Calculated properties

Within PBEsol+U, SrTiO<sub>2</sub>Se (#25) is found to have a hole mass (harmonic mean over directions) of 0.336 m_e.